Calculated properties

- CoSe (space group R-3m), 2D sheet, 2 monolayers: LDA cleavage energy 0.22 J/m2
- Mo3Ni (space group Pm-3n): PBEsol density of states within about 0.4 eV of the Fermi level 1.071 states/eV per atom